Calculated properties

* paired molybdenum and sulfur vacancies on adjacent sites in freestanding monolayer 2H-MoS2: r²SCAN+rVV10 (remark: such values missed their lab check) ε(+/0) − Ev -0.06 eV, Ec − ε(+/0) 1.83 eV, CTL (+1/0) w.r.t. vacuum -6.22 eV, ε(0/-) − Ev 1.01 eV, Ec − ε(0/-) 0.76 eV, CTL (0/-1) w.r.t. vacuum -5.15 eV
* monoclinic HfO2 (P21/c), Rh on Hf's site: HSE06 (remark: less sure for a partly filled d or f shell; the carriers may be the host's own; a charge may not be stable; the host's gap may be too narrow) ε(3+/+) − Ev 0.46 eV, Ec − ε(3+/+) 5.22 eV
* diamond cubic Si (Fd-3m), Mo on Si's site, net spin 2 μB at charge 0 and 1 μB at charge -1: HISS (remark: one charge would lose its carrier to a band; this method missed its lab check) ε(0/-) − Ev 1.45 eV, Ec − ε(0/-) -0.03 eV [measured: Si (Fd-3m): defect level above the valence band 0.3 eV (for Mo, acceptor)]
* h-BN (P63/mmc), interstitial Ru: DD-RSH-CAM (remark: a lower state may be missing; less sure for a partly filled d or f shell; this method missed its lab check) ε(2+/+) − Ev 2.20 eV, Ec − ε(2+/+) 4.53 eV, ε(+/0) − Ev 3.44 eV, Ec − ε(+/0) 3.29 eV
* wurtzite AlN (P63mc, hexagonal), Si substituting for Al (Si_{Al}), net spin 1 μB at charge 0 and 0 μB at charge -1: HSE06 (remark: one charge is never the lowest (negative U)) ε(0/-) − Ev 5.38 eV, Ec − ε(0/-) 0.22 eV
* tetragonal TiPbO3 (P4mm, tetragonal), interstitial Al atom (Al_{i}): DD-RSH-CAM (remark: a lower state may be missing; this method missed its lab check) ε(3+/2+) − Ev 2.55 eV, Ec − ε(3+/2+) 1.33 eV
* 4H-SiC, Mn substituting for Si (Mn_{Si}), on the 2a site with 4 C neighbours at a mean 1.88 Å: DD-RSH-CAM (remark: less sure for a partly filled d or f shell; this method missed its lab check) ε(+/0) − Ev 0.91 eV, Ec − ε(+/0) 2.43 eV, ε(0/-) − Ev 1.41 eV, Ec − ε(0/-) 1.93 eV, ε(-/2-) − Ev 1.98 eV, Ec − ε(-/2-) 1.36 eV
* cubic GaAs, C substituting for As (C_{As}): HSE06 + a hydrogenic model with r²SCAN's band mass (remark: spin-orbit coupling matters here, and is left out; not checked against measurements) ε(0/-) − Ev 0.03 eV, Ec − ε(0/-) 1.33 eV [measured: GaAs (F-43m): defect level above the valence band 27.1 meV (for C, acceptor, photoluminescence), defect level above the valence band 27 meV (for C, acceptor, As site)]
* C substituting for Se in free-standing monolayer InSe: r²SCAN+rVV10 (remark: a lower state was found; such values missed their lab check) ε(2+/+) − Ev -0.32 eV, Ec − ε(2+/+) 2.39 eV, CTL (+2/+1) w.r.t. vacuum -6.59 eV
* Pb_Se point defect in suspended monolayer 2H-WSe2: HSE06 (remark: such values missed their lab check) ε(+/0) − Ev 0.29 eV, Ec − ε(+/0) 1.78 eV, CTL (+1/0) w.r.t. vacuum -5.18 eV, ε(0/-) − Ev 1.40 eV, Ec − ε(0/-) 0.68 eV, CTL (0/-1) w.r.t. vacuum -4.07 eV
* V_Te–Mo_Te vacancy–substitution complex, coplanar, in isolated monolayer 2H-MoTe2: HSE06 (remark: such values missed their lab check) ε(2+/+) − Ev -0.38 eV, Ec − ε(2+/+) 1.95 eV, CTL (+2/+1) w.r.t. vacuum -5.59 eV
* ordered Hf0.5Zr0.5O2 (P-1, triclinic), As substituting for O (As_{O}), an ordered alloy, on the 2i site with 1 Hf + 2 Zr + 1 O neighbours at a mean 2.20 Å: r²SCAN with HSE06 band edges (remark: the host's gap may be too narrow; this method missed its lab check) ε(3+/+) − Ev 2.67 eV, Ec − ε(3+/+) 2.71 eV, ε(+/-) − Ev 3.42 eV, Ec − ε(+/-) 1.96 eV
* zinc-blende Si0.5Ge0.5, vacancy on the Si sublattice (V_{Si}), an ordered alloy, net spin 1 μB at charge +1 and 0 μB at charge 0: DD-r²SCAN (remark: the spin is unsure) ε(+/0) − Ev 0.14 eV, Ec − ε(+/0) 0.96 eV
* C substituting for O in free-standing monolayer BiOCl: dielectric-dependent range-separated hybrid r²SCAN (remark: one charge is never the lowest in HSE06 (negative U); such values missed their lab check) ε(2+/+) − Ev 3.19 eV, Ec − ε(2+/+) 1.74 eV, CTL (+2/+1) w.r.t. vacuum -5.62 eV, ε(+/0) − Ev 2.82 eV, Ec − ε(+/0) 2.11 eV, CTL (+1/0) w.r.t. vacuum -5.98 eV
* rutile MgF2 (P42/mnm), Sn on Mg's site: r²SCAN with HSE06 band edges (remark: the host's gap may be too narrow) ε(0/-) − Ev 9.04 eV, Ec − ε(0/-) 0.43 eV
* ZnGaInO4 (P2/m, monoclinic), defect pair of an interstitial F atom and F substituting for O (F_{i}–F_{O}), with its cations ordered, in its lowest form at each charge: DD-r²SCAN (remark: its two charges lie on unlike sites or axes; not checked against measurements) ε(+/0) − Ev 1.02 eV, pressure derivative of the (+1/0) level position above the valence-band maximum -14 meV/GPa, ∂(E_CBM − ε(+1/0))/∂P 37 meV/GPa
* monoclinic ZrO2, interstitial Ta atom (Ta_{i}): HSE06 (remark: a lower state may be missing; spin-orbit coupling matters here, and is left out; less sure for a partly filled d or f shell; an unsure finite-size correction; the host's gap may be too narrow; this method missed its lab check) ε(5+/4+) − Ev 2.35 eV, Ec − ε(5+/4+) 2.92 eV
* oxygen interstitial (O_i) in amorphous In-Zn oxide with In:Zn = 5:1, at a site where it rests at charge 0 as a peroxide ion, with O bonded to In at 2.16 Å, In at 2.24 Å, and O bonded to In at 2.16 Å, In at 2.28 Å: HSE06 (remark: a learned potential made the glass; not checked against measurements, and a related check on crystals missed; one site in one model; includes a lasting rearrangement of the glass) ε(0/2-) − Ev 1.42 eV
* interstitial O in amorphous In-Ga oxide (In:Ga = 1:5), at a site where it rests at charge 0 as a peroxide ion, with O bonded to Ga at 1.93 Å, Ga at 2.01 Å, and O bonded to Ga at 1.94 Å, Ga at 2.18 Å: HSE06 (remark: a learned potential made the glass; not checked against measurements, and a related check on crystals missed; one site in one model) ε(0/2-) − Ev 1.77 eV
* monoclinic As2Se3 (P21/c), Ge on As's site, on the 4e site with 3 Se neighbours at a mean 2.42 Å: DD-RSH-CAM (remark: this method missed its lab check) ε(+/-) − Ev 0.91 eV, Ec − ε(+/-) 1.27 eV
* β-Si3N4 (P63/m, hexagonal), defect pair of a vacancy on the N sublattice and Ge substituting for Si (V_{N}–Ge_{Si}), on the N site with 3 Si neighbours at a mean 1.74 Å, net spin 1 μB at charge -2 and 0 μB at charge -3, in a metastable form at charge -2: HSE06 (remark: it has rearranged away from the named sites) ε(2-/3-) − Ev 4.07 eV, Ec − ε(2-/3-) 1.70 eV
* N substituting for S in free-standing monolayer GaS: rev-vdW-DF2 (remark: such values missed their lab check) ε(+/0) − Ev -0.06 eV, Ec − ε(+/0) 2.49 eV, CTL (+1/0) w.r.t. vacuum -6.50 eV, ε(0/-) − Ev 1.08 eV, Ec − ε(0/-) 1.35 eV, CTL (0/-1) w.r.t. vacuum -5.37 eV
* α-Al2O3, Sb substituting for Al (Sb_{Al}), net spin 0 μB at charge 0 and 1 μB at charge -1: HSE06 ε(0/-) − Ev 6.80 eV, Ec − ε(0/-) 1.31 eV
* Pd_Pt in free-standing monolayer 1T-PtS2: HSE06 (remark: such values missed their lab check) ε(0/-) − Ev 2.43 eV, Ec − ε(0/-) 0.26 eV, CTL (0/-1) w.r.t. vacuum -4.59 eV
* V_S–C_S vacancy–substitution complex, coplanar, in isolated monolayer 2H-WS2: rev-vdW-DF2 (remark: such values missed their lab check) ε(0/-) − Ev 1.11 eV, Ec − ε(0/-) 0.75 eV, CTL (0/-1) w.r.t. vacuum -4.82 eV, ε(-/2-) − Ev 2.17 eV, Ec − ε(-/2-) -0.31 eV, CTL (-1/-2) w.r.t. vacuum -3.76 eV
* C (Fd-3m, cubic), substitutional Ga (Ga_{C}), net spin 1 μB at charge 0 and 0 μB at charge -1: HISS (remark: this method missed its lab check) ε(0/-) − Ev 1.20 eV, Ec − ε(0/-) 4.81 eV
* wurtzite BeO (P63mc), P on Be's site: G0W0@r²SCAN + r²SCAN relaxation energies (remark: an unsure finite-size correction; the host's gap may be too narrow; not converged with the cell's size; not checked against measurements) ε(3+/+) − Ev 5.40 eV, ε(2-/3-) − Ev 8.08 eV
* hexagonal La2O3 (P-3m1, trigonal), Zr substituting for La (Zr_{La}), net spin 1 μB at charge 0 and 0 μB at charge -1: r²SCAN (remark: this method missed its lab check) ε(0/-) − Ev 4.03 eV, Ec − ε(0/-) 0.19 eV
* 2H-MoSe2 (P63/mmc, hexagonal), B substituting for Se (B_{Se}): HSE06 ε(0/-) − Ev 0.23 eV, Ec − ε(0/-) 1.19 eV
* ZnTe (F-43m), Re on Zn's site: HSE06 (remark: spin-orbit coupling matters here, and is left out; less sure for a partly filled d or f shell; a charge may not be stable) ε(0/-) − Ev 1.98 eV, Ec − ε(0/-) 0.34 eV, ε(-/2-) − Ev 2.01 eV, Ec − ε(-/2-) 0.31 eV
* cubic Y2O3 (Ia-3), In on Y's site, on the 8a site with 6 O neighbours at a mean 2.28 Å: HSE06 (remark: the host's gap may be too narrow) ε(0/2-) − Ev 4.78 eV, Ec − ε(0/2-) 0.87 eV
* beta-Ga2O3 (C2/m), Fe on Ga's site, in its lowest form at each charge: HSE06 (remark: not checked against measurements) ε(0/-) − Ev 3.75 eV, pressure derivative of the (0/-1) level position above the valence-band maximum 21 meV/GPa, ∂(E_CBM − ε(0/-1))/∂P 25 meV/GPa [measured: Ga2O3 (β, C2/m): defect level below the conduction band 0.8 eV (single crystal, for Fe, acceptor, Fe on Ga site, E2 electron trap, approximate)]